First-principles data

| formula | space group | system | functional | remark | result |
|---|---|---|---|---|---|
| adjacent Nb_Mo–F_S complex in free-standing monolayer 2H-MoS2 | - | - | dielectric-dependent range-separated hybrid r2SCAN | a charge is only barely stable; such values missed their lab check | (+/0) level relative to the valence band maximum 0.11 eV; (+/0) level's depth below the conduction band minimum 2.64 eV; vacuum-referenced (+1/0) charge transition level -6.54 eV |
| Si2N2O | Cmc2_1 | scandium-on-silicon substitution, total spin moment of 1 μB in the 0 charge state and 0 μB in the -1 charge state | HISS | this method missed its lab check | (0/-) level relative to the valence band maximum 1.32 eV; (0/-) level's depth below the conduction band minimum 6.11 eV |
| Mg3CdTe4 | P-43m | Pb on Mg's site, an ordered alloy | hybrid DFT (HSE06) | spin-orbit coupling matters here, and is left out; the host's gap may be too narrow | (2+/+) level relative to the valence band maximum 0.31 eV; (2+/+) level's depth below the conduction band minimum 2.45 eV; (+/0) level relative to the valence band maximum 0.82 eV; (+/0) level's depth below the conduction band minimum 1.93 eV |
| rutile SnO2 | P4_2/mnm | palladium-on-tin substitution, energetically preferred configuration in each charge state | HSEsol | not checked against measurements | (0/-) level relative to the valence band maximum 2.99 eV; dε(0/-1)/dP, referenced to the VBM 28 meV/GPa; pressure coefficient of EC − ε(0/-1) 25 meV/GPa |